Q: What does r2SCAN on HSE06 geometries give for manganese incorporated on the silicon sublattice (MnSi) in 3C-SiC (#216) (3C, charge +1, S = 1, approximate Td symmetry) (remark: may be spin-contaminated)?
A: The net spin on all the C atoms is -0.48 electrons, the net spin on all the Mn atoms is 2.33 electrons and the net spin on all the Si atoms is 0.15 electrons.

Q: What does DD-PBE0 on HSE06 geometries give for C on N's site next to C on N's site in Si2N2O (Cmc21) (charge 0, spin 1, about C1 symmetry)?
A: The net spin on all the C atoms is 1.65 electrons, the net spin on all the N atoms is 0.12 electrons, the net spin on all the O atoms is 0.12 electrons and the net spin on all the Si atoms is 0.12 electrons.

Q: What does r2SCAN on HSE06 geometries give for substitutional technetium (TcC) in cubic diamond (C) (defect charge +1, spin quantum number 1, point symmetry close to -43m (Td))?
A: The net spin on all the C atoms is 0.47 electrons and the net spin on all the Tc atoms is 1.53 electrons.

Task: estimate the HSE result for an yttrium–carbon defect pair (YZr–CO) in m-ZrO2 (net charge 0, electron spin 1/2, host O site with 3 bonds to Zr averaging 2.09 Å, symmetry close to C1).
Answer: net spin on all the C atoms 0.70 electrons, net spin on all the O atoms 0.21 electrons, net spin on all the Y atoms 0.00 electrons and net spin on all the Zr atoms 0.08 electrons